DFT results

r2SCAN meta-GGA gives a platinum atom occupying a rhodium lattice site (next to 12 Rh) in RuRh in P$\bar{3}$m1 (doped with 6.25% platinum) a unit-cell parameter a of 2.708 angstrom, a cell length c of 17.29 angstrom, an average bond length at the dopant site (12 nearest neighbors) of 2.716 angstrom and a relative variation of the volume per atom of 0.339 %.

DFT-LDA gives Br1 Cl4 Cs2 I1 Ir1 in I4mm an electronic density of states near the Fermi level (within about 0.4 eV) of 0.798 states/eV per atom, a spin polarization near the Fermi level of -16.75 % and a maximum local spin moment of 0.476 μ_B.

HSE06 hybrid DFT predicts that the PtAu$_4$Ag (110) surface in Cmc2$_1$ (8.4 Å thick) (remark: doubtful) has an electronic density of states near the Fermi level (within about 0.2 eV) of 0.346 states/eV per atom.

r2SCAN meta-GGA gives the AuSn (100) surface in Pnma (8.7 Å thick) a work function φ of 4.41 eV.

r2SCAN meta-GGA gives a neutral strontium vacancy (site 1 of 2) in Sr$_3$ScIn$_{12}$ in P4/mmm (32-atom supercell, referenced to the pure elements) a ΔE$_f$ of 2.05 eV.

r²SCAN+D3(BJ)-ATM+SOC predicts that Zr$_3$Ta$_5$C$_8$ in Cm has an electronic density of states near the Fermi level (within about 0.4 eV) of 0.263 states/eV per atom.

DFT (PBEsol) gives Cr substituting for Ga (site 2 of 2) in beta-Ga2Se3 in Cc (1 in 12) a net spin magnetic moment per cell of 3 μ_B and a maximum local spin moment of 2.709 μ_B.

PET-OMat-S (machine-learned potential) gives Ag$_8$Sb in I4/mmm a ΔE$_f$ of 0.01 eV atom⁻¹.

PET-OMat-S (machine-learned potential) gives LaNi2In in P63/mmc a bulk elastic modulus of 69 GPa.

DFT (PBEsol) predicts that Ba6Se4S in C2/m has an excess enthalpy over a mechanical mixture of C2/m Ba$_6$S$_5$ and C2/m Ba$_6$Se$_5$ of 2.021 meV/atom.

DFT-LDA predicts that a calcium atom occupying a cobalt lattice site in delafossite PdCoO$_2$ (1/7 substitution) (remark: doubtful) has an electronic density of states near the Fermi level (within about 0.4 eV) of 0.564 states/eV per atom.

DFT (PBEsol) gives half-Heusler HfIrAs in F-43m a v$_L$ (polycrystal) of 4.457 km/s, a transverse sound velocity v$_t$ of the polycrystalline aggregate of 2.191 km/s and a Θ$_D$ (elastic) of 276.4 K.

r²SCAN+rVV10 predicts that neutral interstitial lithium in TlMnSbI$_6$ in P312 (supercell of 27 atoms) has a calculated largest E$_g$ near the Fermi energy of 1.826 eV and a calculated E$_{LUMO}$ − E$_{HOMO}$ of 0.000 eV.

DFT-LDA gives a neutral tungsten monovacancy (next to 3 S and 3 Se) in trigonal SSeTe₂W₂ in P3m1, trigonal (24-atom cell, from the pure elements) (remark: doubtful: it includes the strain energy of another functional's geometry) a ΔE$_f$ of 5.04 eV.

HSE06 hybrid DFT gives the (010) surface of Ca2Cu2Ga in C2/c (8.3 Å film) (remark: doubtful: it includes the strain energy of another functional's geometry) a surface energy σ of 0.86 J/m^2.

DFT (PBEsol) gives the Ca$_2$ZnGa$_6$ (110) surface in C2/m (20.1 Å thick) a surface energy σ of 0.89 J/m^2.

rMS-RPBEl predicts that an antimony atom occupying a tin lattice site in Rh$_3$BSn in I4/mcm (1/6 substitution) (remark: doubtful: it includes the strain energy of another functional's geometry) has a substitutional energy of 0.36 eV.

SevenNet-0 (machine-learned potential) gives an antimony atom occupying a silicon lattice site (site 1 of 2) in MoSi$_7$C$_8$ in I$\bar{4}$m2 (1/14 substitution) a substitutional energy of 3.39 eV.

r²SCAN+D4 gives the (100) surface of MgCdS2 in P-4m2 (18.3 Å film) a valence band maximum below the vacuum level of 6.33 eV.

r2SCAN meta-GGA gives a neutral yttrium vacancy (next to 1 As, 2 P and 3 Se) in Y$_4$AsPSe$_2$ in P2/m (32-atom supercell, referenced to the pure elements) a ΔE$_f$ of 2.81 eV.

MACE-MPA-0 (machine-learned potential) predicts that SrLaSi$_4$ in I$\bar{4}$m2 has a ΔE$_f$ of -0.51 eV atom⁻¹.

DFT (PBEsol) gives NpAl$_4$ in Imma (remark: not the ground state) an electronic density of states near the Fermi level (within about 0.4 eV) of 1.462 states/eV per atom, a spin polarization near the Fermi level of 68.04 % and a maximum local spin moment of 3.438 μ_B.

HSE06 hybrid DFT gives tetragonal tungsten trioxide in P4/nmm a calculated largest E$_g$ near the Fermi energy of 1.763 eV and a calculated E$_{LUMO}$ − E$_{HOMO}$ of 1.763 eV. Measurements on WO3 (phase not stated) find a band gap of 2.7 eV (indirect, approximate).

optB88-vdW predicts that the CaPdCd (001) surface in Pnma (8.4 Å thick) has a work function φ of 3.15 eV.

MACE-MPA-0 (machine-learned potential) gives Ge substituting for B in AlB3N4 in P-43m (1 in 12) a substitutional energy of 3.63 eV.

HSE06 hybrid DFT gives ordered Sn$_{0.1875}$Si$_{0.3125}$Ge$_{0.5}$ in I$\bar{4}$ a calculated largest E$_g$ near the Fermi energy of 0.947 eV and a calculated E$_{LUMO}$ − E$_{HOMO}$ of 0.947 eV.

MS-PBEl gives CaNi2O5 in Pmmn an electronic density of states near the Fermi level (within about 0.4 eV) of 0.175 states/eV per atom, a spin polarization near the Fermi level of 54.83 % and a maximum local spin moment of 0.821 μ_B.

HSE06 hybrid DFT predicts that Zn$_2$SnSi$_2$O$_8$ in C2/m has a calculated largest E$_g$ near the Fermi energy of 3.553 eV and a calculated E$_{LUMO}$ − E$_{HOMO}$ of 3.553 eV.

DFT (PBEsol) gives the Ba$_2$As (100) surface in I4/mmm (12.3 Å thick) a nearest-neighbor distance averaged over all atoms of 3.298 angstrom, a separation of the film's two opposite outermost atomic planes of 11.11 angstrom and a min. internuclear distance of 3.102 angstrom.

DFT (PBEsol) gives an yttrium atom occupying a scandium lattice site in BaScTe$_3$ in P$\bar{1}$ (1/6 substitution) a substitutional energy of -0.51 eV.

r2SCAN meta-GGA gives a silicon atom occupying an aluminum lattice site (12-fold site) in Au$_7$Al$_5$ in C2/m (1/15 substitution) an electronic density of states near the Fermi level (within about 0.4 eV) of 0.261 states/eV per atom.

WC gives the (110) surface of TaNi2Al3 in P4/mmm (4.0 Å film) (remark: doubtful) an electronic density of states near the Fermi level (within about 0.2 eV) of 0.541 states/eV per atom.